DFT results

## gas-phase dissociation SnMe3(NC4H8) → SnMe2(NC4H8) + CH3, ligand: pyrrolidino
PBE0-D3(BJ)//ωB97X-D3(BJ) results
remark: not checked against measurements
0 K bond dissociation energy: 2.72 eV

## the gas-phase dissociation Fe(CO)5 → Fe(CO)4 + CO
r2SCAN-D4//ωB97X-D3(BJ) results
remark: not checked against measurements; the double hybrid and the other functionals disagree; a ground state's spin is unsure
0 K bond dissociation energy: 1.86 eV